Calculated properties

| Formula | Symmetry | Case | Theory | Remark | Result |
|---|---|---|---|---|---|
| trigonal diniobium nitride | P-31m | nickel-for-niobium substitution (NiNb) | RPBE on r²SCAN geometries | not checked against measurements | solution energy (against bulk Ni and bulk Nb) 2.18 eV |
| borophosphosilicate glass (Si28B6P4O75, B:P:Si = 3:2:14) | - | one Cl2 molecule, at one cell's lowest site, centred 2.91 Å from the nearest atom of the undisturbed glass, closest contact Cl to O 2.66 Å | r²SCAN on r²SCAN+rVV10 geometries | not checked against measurements; the glass is a bond-switching model | solution energy (from the free gas, negative if bound) -0.02 eV |
| HfN | Fm-3m | interstitial O, most stable site, O next to 4 Hf and 4 N, O taken from H2O with release of H2 | r²SCAN+rVV10 on rescaled r²SCAN geometries | not checked against measurements | solution energy (without zero-point energy) 1.62 eV; solution energy (with zero-point energy from r2SCAN) 1.44 eV |
| cubic scandium trialuminide | Pm-3m | O at a vacancy trap on the Al sublattice, O next to 3 Al and 2 Sc, including the vacancy's formation, O taken from O2 gas, removed Al referred to the pure element | r²SCAN | not checked against measurements | solution energy (without zero-point energy) -1.89 eV; solution energy (with zero-point energy) -1.88 eV |
| amorphous hydrogenated silicon with 10 at.% hydrogen content (simulated as H12Si108) | - | one HF molecule, at one cell's lowest site, centred 2.31 Å from the nearest atom of the undisturbed glass, closest contact H to H 1.51 Å | rev-vdW-DF2 on r²SCAN+rVV10 geometries | not checked against measurements; a learned potential made the glass; for the intact gas, which may also react with the glass | solution energy (from the free gas, negative if bound) -0.32 eV |
| low-density non-crystalline SiO2 | - | one N2 molecule, at one cell's lowest site, centred 3.28 Å from the nearest atom of the undisturbed glass, closest contact N to O 3.17 Å | r²SCAN on r²SCAN+rVV10 geometries | not checked against measurements; the glass is a bond-switching model | solution energy (from the free gas, negative if bound) -0.08 eV |
| porous organosilicate glass (SiCOH) with a CH3:Si ratio of 2:3 (Si27C18O45H54 model) | - | one Ne atom, at one cell's lowest site, centred 2.46 Å from the nearest atom of the undisturbed glass, closest contact Ne to H 2.54 Å | r²SCAN+rVV10 | not checked against measurements; the glass is a bond-switching model | solution energy (from the free gas, negative if bound) -0.10 eV; zero-point correction to the solution energy 0.01 eV |
| an extra Ga atom in organosilicate glass (SiCOH) with one methyl group to each Si | - | charge +1, Fermi level at mid-gap, mean over cells' lowest sites | DD-PBE0 on r²SCAN geometries | not checked against measurements; the glass is a bond-switching model | solution energy (against a free Ga atom) -1.43 eV |
| interstitial Li in a-C:H (36 at.% H) | - | charge 0, mean over cells' lowest sites | DD-PBE0 on r²SCAN geometries | not checked against measurements; the glass is a bond-switching model; charge or spin leaves the guest in some cells | solution energy (against a free Li atom) -1.43 eV |
| a-Si2N2O | - | one Ne atom, at one cell's lowest site, centred 2.45 Å from the nearest atom of the undisturbed glass, closest contact Ne to O 2.51 Å | r²SCAN on r²SCAN+rVV10 geometries | not checked against measurements; a learned potential made the glass | solution energy (from the free gas, negative if bound) 0.20 eV |
| an extra Sr atom in amorphous SiO2 | - | charge 0, mean over cells' lowest sites | r²SCAN+rVV10 on r²SCAN geometries | not checked against measurements; a learned potential made the glass | solution energy (against bulk Sr) -0.89 eV; solution energy (against a free Sr atom) -2.87 eV |
| cubic cobalt disilicide | Fm-3m | manganese-for-cobalt substitution (MnCo) | RPBE on r²SCAN geometries | not checked against measurements | solution energy (against bulk Mn and bulk Co) 1.27 eV |
| ZrN | Fm-3m | Cl trapped at a vacancy of N, Cl next to 6 Zr and 12 N, including the vacancy's formation, Cl taken from HCl with release of H2, removed N referred to the pure element | PBEsol on rescaled r²SCAN geometries | not checked against measurements | solution energy (without zero-point energy) 5.03 eV; solution energy (with zero-point energy from r2SCAN) 5.04 eV |
| organosilicate glass (SiCOH) with one methyl group to each Si (modelled as Si22C22O33H66) | - | one Ar atom, at one cell's lowest site, centred 2.66 Å from the nearest atom of the undisturbed glass, closest contact Ar to H 2.77 Å | PBE0-D3(BJ) on r²SCAN+rVV10 geometries | not checked against measurements; the glass is a bond-switching model | solution energy (from the free gas, negative if bound) -0.17 eV |
| molybdenum interstitial in amorphous Ta2O5 | - | charge +3, Fermi level at mid-gap, mean over cells' lowest sites | r²SCAN+rVV10 on r²SCAN geometries | not checked against measurements; a learned potential made the glass | solution energy (against bulk Mo) -1.00 eV; solution energy (against a free Mo atom) -6.98 eV |
| aluminum interstitial in amorphous SiO2 | - | charge +2, Fermi level at mid-gap, mean over cells' lowest sites | r²SCAN | not checked against measurements; a learned potential made the glass; charge or spin leaves the guest in some cells | solution energy (against bulk Al) 2.52 eV; solution energy (against a free Al atom) -1.06 eV |
| potassium interstitial in amorphous Ga2O3 | - | charge +1, Fermi level at mid-gap, mean over cells' lowest sites | r²SCAN | not checked against measurements; a learned potential made the glass | solution energy (against bulk K) -3.13 eV; solution energy (against a free K atom) -3.97 eV |
| amorphous organosilica (SiCOH) with a quarter of its siloxane linkages replaced by Si-CH2-Si (represented by Si32C16O48H32) | - | one Ar atom, at one cell's lowest site, centred 2.75 Å from the nearest atom of the undisturbed glass, closest contact Ar to H 2.84 Å | r²SCAN on r²SCAN+rVV10 geometries | not checked against measurements; the glass is a bond-switching model | solution energy (from the free gas, negative if bound) -0.08 eV |
| hexagonal Ta5N6 | P6_3/mcm | copper at an interstitial site (Cu(i)) | optB86b-vdW on r²SCAN geometries | not checked against measurements | solution energy (against bulk Cu) 2.61 eV |
| a-Si4O5N2 | - | one CO molecule, at one cell's lowest site, centred 3.04 Å from the nearest atom of the undisturbed glass, closest contact C to O 2.93 Å | rev-vdW-DF2 on r²SCAN+rVV10 geometries | not checked against measurements; a learned potential made the glass; for the intact gas, which may also react with the glass; a lower site may be missing | solution energy (from the free gas, negative if bound) -0.25 eV |
| amorphous hydrogenated silicon nitride (SiN:H) with 20 atomic percent hydrogen (simulation cell Si44N62H26) | - | one CH4 molecule, at one cell's lowest site, centred 2.72 Å from the nearest atom of the undisturbed glass, closest contact H to H 2.21 Å | PBE0-D3(BJ) on r²SCAN+rVV10 geometries | not checked against measurements; the glass is a bond-switching model | solution energy (from the free gas, negative if bound) -0.48 eV |
| trigonal ditungsten carbide | P-31m | hydrogen at an interstitial site (H(i)), most stable site, H taken from H2 gas | RPBE on rescaled r²SCAN geometries | not checked against measurements | solution energy (without zero-point energy) 0.74 eV; solution energy (with zero-point energy from r2SCAN) 0.71 eV |
| cubic ruthenium monosilicide | Pm-3m | B at a vacancy trap on the Ru sublattice, B next to 2 Si and 4 Ru, host Si displaced off the lattice sites, including the vacancy's formation, B taken from B2H6 with release of H2, removed Ru referred to the pure element | r²SCAN | not checked against measurements | solution energy (without zero-point energy) 4.20 eV; solution energy (with zero-point energy) 3.88 eV |
| extra lanthanum atom in H-free silicon oxycarbide glass containing 9% C | - | charge 0, mean over cells' lowest sites | r²SCAN | not checked against measurements; the glass is a bond-switching model | solution energy (against bulk La) -0.77 eV; solution energy (against a free La atom) -4.70 eV |